Computed values

compound, symmetry, case, theory, result
Sr2MgRhO6, No. 148, -, SevenNet-l3i5 (machine-learned potential), E_f -1.9 eV per atom
AgCu2GaS4, No. 31, uniaxial strain ∥ [001]: -2%, DFT-r2SCAN, maximum distance from Ga to its first-shell neighbors 2.299 Å; ⟨ε⊥⟩ 0.713 %